{"compound": "amorphous In-Zn oxide (In:Zn = 1:1)", "system": "O atom (neighbours Zn at 2.03 Å (which has 4 O), Zn at 2.07 Å (4 O), In at 2.10 Å (5 O), In at 2.18 Å (6 O); 2.52 Å from the defect) at an O vacancy holding one H (charge -1; as H on metal; the missing O was bonded to 2 In and 1 Zn; nearest metals In at 1.9 Å, Zn at 2.1 Å, In at 2.2 Å, In at 3.2 Å and Zn at 3.6 Å)", "method": "r²SCAN ΔSCF", "remark": "not checked against measurements; a learned potential made the glass; the structure isn't a minimum in HSE06; it may ionize in a larger cell; metals trap two of the electrons, and in HSE06 such forms are almost never as stable as charge +1; without the cell's charged background, about 0.2 eV higher per unit of positive charge", "core-electron binding energy shift ΔCEBE of O 1s from the O mean in the defect-free film [eV]": -0.08}
{"compound": "hydroxylated monoclinic HfO2(-111), with 2.3 terminal OH and 2.3 bridging OH per nm²", "system": "surface O atom (bonded to 2 Hf, and to Hf of the adsorbate; 0.6 Å below the adsorbate-free surface's top heavy atom) beside intact adsorbed HfI4, coverage 0.76 per nm²", "method": "r²SCAN ΔSCF on r²SCAN+rVV10 geometries", "remark": "its lab check passed, but had no case like this; at best metastable, as a reacted form is lower; a bond of the surface opens", "binding energy E_b of the oxygen 1s level with respect to the vacuum level of the surface without adsorbates (calibrated to one measured line) [eV]": 535.85, "binding energy offset of the oxygen 1s photoemission peak from the substrate's own peak [eV]": 0.65, "initial-state part of BE(O 1s) − BE(substrate O 1s) [eV]": 0.73, "final-state contribution to the O 1s core-level shift relative to the substrate peak [eV]": -0.08}
{"compound": "gaseous OsBr3", "system": "name: osmium tribromide", "method": "ωB97M-V//ωB97X-D3(BJ)", "Os(5d) character of the hole left by vertical ionisation [%]": 82, "Os(6s) character of the hole left by vertical ionisation [%]": 16, "rms radius of the hole orbital for vertical ionization [Å]": 1.2}
{"compound": "perovskite phase of CaZrO3", "system": "(001) epitaxial film at a biaxial misfit strain of -2%, P21/m phase, pseudocubic axes chosen so that a ≤ b", "method": "LDA", "remark": "the same calculation in r2SCAN+rVV10 missed its lab check; r2SCAN+rVV10 missed a lab check of how strain shifts anatase's soft mode", "soft-mode frequency along the a axis [cm^-1]": 215, "soft-mode frequency along the b axis [cm^-1]": 81, "polar soft-mode frequency ω_SM along c [cm^-1]": 120, "ratio of the soft-mode dielectric strength to the ionic permittivity along a": 0.22, "fraction of the b-axis ionic permittivity due to the soft mode": 0.49, "ratio of the soft-mode dielectric strength to the ionic permittivity along c": 0.26}
{"compound": "step in which adsorbed CH3C(C)CHCCH3 and adsorbed O react to give adsorbed CH3C(C)CHCCH2 and adsorbed OH on Ru(0001)", "method": "harmonic transition-state theory on optB88-vdW//rev-vdW-DF2", "remark": "the same calculation in rev-vdW-DF2 missed its lab check on barriers", "log10 of the forward rate constant in site⁻¹ s⁻¹ at 200 °C and unit coverages": -1.0, "log10 of the forward rate constant in site⁻¹ s⁻¹ at 300 °C and unit coverages": 1.5, "log10 of the forward rate constant in site⁻¹ s⁻¹ at 400 °C and unit coverages": 3.2, "log10 of the reverse reaction rate per site in s⁻¹ at unit coverages and 300 °C": 5.1}
{"compound": "aqueous silicon–hydrogen bond oxidation in the SiH(SiH3)2–H cluster model of Si with HOCl as the oxidizer", "system": "oxidation by a one-step mechanism, 1 mol dm⁻³ etchant, 3 explicit water molecules added", "method": "ωB97M-V/SMD//B3LYP-D4", "remark": "this method missed its lab check; B3LYP-D4 and ωB97M-V disagree, so the saddle may be misplaced", "gas-phase electronic contribution to ΔG‡ at 25 °C [kJ mol⁻¹]": 115.1, "implicit solvation contribution to the free energy barrier at 25 °C [kJ mol⁻¹]": -5.3, "zero-point energy contribution to the Gibbs free energy of activation at 25 °C [kJ mol⁻¹]": -5.6, "thermal enthalpy contribution to ΔG‡ at 25 °C [kJ mol⁻¹]": 3.8, "entropic contribution (−TΔS‡) to the Gibbs free energy of activation at 25 °C [kJ mol⁻¹]": 41.9}
{"compound": "bond-cleaving attack of water, assisted by H3PO4, on the Si–N bond of the SiON cluster model Si(OSiH3)(NH2)2-NHSiH3 in the aqueous phase", "system": "with 3 extra explicit water molecules and 1 M etchant, via an associative route other than the lowest route identified", "method": "r²SCAN-D4/SMD//B3LYP-D4", "remark": "this method missed its lab check; ωB97M-V's Si-N barriers are far below those from measured etch rates", "ΔG‡(25 °C, largest rise from reactants or any earlier minimum) [kJ mol⁻¹]": 85.8}
{"compound": "step cyclo[CCHCHCHCH]_ads → CHCHCHCCH_ads on the IrSi(011) slab terminated by Si (bulk cell axes b < a < c)", "method": "rev-vdW-DF2", "remark": "not checked against measurements", "ΔE of reaction with adsorbates at infinite separation [eV]": 0.16}
{"compound": "cubic boron nitride (BN)", "space_group": "F-43m", "system": "ruthenium in an interstitial position (Ru_{i})", "method": "r²SCAN", "remark": "the spin is unsure; a lower state may be missing", "unpaired-electron count n_unp at a net charge of +2": 0.0, "unpaired-electron count n_unp at a net charge of +1": 1, "unpaired-electron count n_unp at a net charge of 0": 0.0, "unpaired-electron count n_unp at a net charge of -1": 1, "unpaired-electron count n_unp at a net charge of -2": 0.0, "local magnetic moment on the Ru atom in charge state +1, within its PAW sphere [Bohr magnetons]": 0.09}
{"compound": "β-Si3N4", "space_group": "P63/m", "system": "Mn on Si's site, charge +1, spin 1, about Cs symmetry, nucleus: N with 1 Mn at 1.77 Å and 2 Si at 1.77 Å, 1.77 Å from the atom with the most spin", "method": "DD-PBE0 on HSE06 geometries", "a_iso(¹⁴N) [MHz]": -5.45, "nitrogen-14 anisotropic hyperfine parameter (A∥ − a)/2 [MHz]": -1.65, "¹⁴N nuclear quadrupole coupling constant [MHz]": -1.57, "Voronoi atomic spin population ρ [electrons]": -0.002}
{"compound": "protonolysis reaction SiH2Cl2(g) + N2H4(g) → SiH2ClNHNH2(g) + HCl(g)", "method": "CCSD(T)//ωB97X-D3(BJ)", "Δ_rH(298 K) [kJ mol⁻¹]": 25.3}
{"compound": "Ti/1T-PtS2 monolayer with one upper-face S monovacancy (one Ti atom, no substrate)", "system": "landing site when arriving from above", "method": "r²SCAN+rVV10", "Ti Bader charge [e]": 1.52, "Hirshfeld magnetic moment of Ti [Bohr magnetons]": 0.00, "spin moment of the whole cell (N↑ − N↓) [Bohr magnetons]": 0, "shortest Ti-Pt distance [Å]": 2.39}
{"compound": "sulfur-doped InP (F-43m) with a dopant concentration of 7.3×10²⁰ atoms/cm³ (3.7% of the phosphorus replaced)", "system": "non-SOC calculation, ordered array of charge-neutral dopants, undoped r2SCAN+rVV10 cell parameters", "method": "HSE06 on r²SCAN geometries", "remark": "not checked against measurements; the Fermi level is uncertain; the sampled k-points may miss some valleys", "Fermi level position above the CBM [eV]": 1.108}
{"compound": "CuAu-type In0.5Ga0.5As", "system": "lanthanum in an interstitial position (La_{i}), ordered phase of the alloy, lowest-energy point on the hopping path", "method": "HSE", "remark": "a rival form or path lies close; not checked against measurements", "relaxation volume in charge state +3 with the Fermi level at the valence band maximum [Å3]": 45.5, "defect relaxation volume in charge state +3 at E_F = E_CBM [Å3]": 95.5}
{"compound": "amorphous Ta2O5 with 4.7 OH per 100 Å² of surface", "system": "reaction O-H* + Ru(EtCp)2 → O-Ru(EtCp)* + EtCpH (Ru(EtCp)2 = bis(ethylcyclopentadienyl)ruthenium) at a full inhibitor layer of bis(dimethylamino)dimethylsilane (bound by SiMe2(NMe2)2 + H* → SiC4H12N* + C2H7N; 3.1 per nm²), simulation cell cross-section 1.27 nm²", "method": "HSE06-D3(BJ)//r²SCAN+rVV10", "remark": "not checked against measurements; from a constrained structure, not a true saddle; one patch of a glass that a learned potential made; the slab has a lower form", "saddle-point energy relative to the isolated reactants [eV]": 6.01, "activation barrier from the adsorbed state [eV]": 6.67, "increase in TS energy caused by the inhibitor, relative to the uninhibited surface, each at its best site [eV]": 5.91}
{"compound": "gas-phase dissociative ionization e⁻ + GaCl2(NMe3) → GaCl(NMe3) + Cl⁺ + 2 e⁻", "method": "B2GP-PLYP-D3(BJ)//ωB97X-D3(BJ)", "remark": "not checked against measurements", "thermochemical threshold E_th(0 K) [eV]": 15.55}
{"compound": "InGaZnO4 (amorphous, low density, 4.75 g/cm³)", "system": "O atom (bonded to 1 In, 1 Ga and 1 Zn; 3.21 Å from the defect) at interstitial H (charge +1; as a hydroxyl; nearest metals In at 2.6 Å, In at 2.6 Å, Ga at 2.8 Å, Zn at 3.4 Å and In at 3.5 Å)", "method": "r²SCAN", "remark": "not checked against measurements; a learned potential made the glass; without the cell's charged background, about 0.2 eV higher per unit of positive charge; with the core hole its sign may differ", "O 1s binding energy shift in the initial-state approximation, relative to the O mean in the pristine film [eV]": -0.05, "initial-state contribution to the O 1s binding energy shift, referenced to the same atom with no defect present [eV]": -0.12}
{"compound": "orthorhombic Rh2Si", "space_group": "Pnma", "system": "complex of one Si atom on an Rh site and one Rh vacancy", "method": "PBEsol + transition-state theory with r²SCAN vibrations", "remark": "the same calculation in r2SCAN missed its lab check on diffusion in compounds", "log₁₀ of the defect's own diffusivity parallel to b (cm²/s, not multiplied by defect concentration) at 300 °C": -11.8}
{"compound": "amorphous Al2O3 with 7.2 OH per 100 Å² of surface", "system": "reaction MoOF4 → MoOF3* + F* at a full inhibitor layer of aniline (bound by aniline + OH* → C6H6N* + H2O; 4.5 per nm²), simulation cell cross-section 1.11 nm²", "method": "optB88-vdW//r²SCAN+rVV10", "remark": "not checked against measurements; in the adsorbed product the ligand only bridges to the surface; one patch of a glass that a learned potential made; the slab has a lower form", "energy change of reaction from isolated reactants to adsorbed products [eV]": -0.10}
{"compound": "the reaction CHCO* → CHC* + O* on Ni(111)", "method": "harmonic transition-state theory on rev-vdW-DF2", "remark": "this method missed its lab check on barriers", "log10 k_fwd (s⁻¹) at 200 °C": -5.4, "log10 k_fwd (s⁻¹) at 300 °C": -2.2, "log10 k_fwd (s⁻¹) at 400 °C": 0.0, "log10 of the reverse reaction rate per site in s⁻¹ at unit coverages and 300 °C": -2.6}
{"compound": "ZnSe", "space_group": "F-43m", "system": "inclusion of four hexagonally stacked layers on (111), both faces together", "method": "PBEsol on r²SCAN geometries", "electron potential-energy step across the fault, towards the cation face [eV]": 0.016}
{"compound": "trigonal Ni2Ga3", "space_group": "P-3m1", "method": "LAK", "remark": "not checked against measurements", "specific Sharvin conductance, (0001) plane [×10¹⁵ S/m²]": 0.436, "specific Sharvin conductance, (10-10) plane [×10¹⁵ S/m²]": 0.581, "specific Sharvin conductance, (11-20) plane [×10¹⁵ S/m²]": 0.571, "specific Sharvin conductance, (10-11) plane [×10¹⁵ S/m²]": 0.546, "⟨G/A⟩ in the ballistic limit, averaged over all plane normals [×10¹⁵ S/m²]": 0.535}
{"compound": "the gas-phase dissociative electron attachment e⁻ + GeMe3(NEtMe) → GeMe2(NEtMe) + CH3⁻", "method": "r²SCAN-D4//ωB97X-D3(BJ)", "remark": "not checked against measurements", "thermochemical threshold E_th(0 K) [eV]": 3.08}
{"compound": "interstitial H in non-crystalline Ga-Zn oxide of metal ratio Ga:Zn = 1:1", "system": "average over O sites having 3 Ga–O bonds", "method": "r²SCAN", "remark": "a learned potential made the glass; not checked against measurements", "energy offset from the mean O site, q = +1 [eV]": 0.29}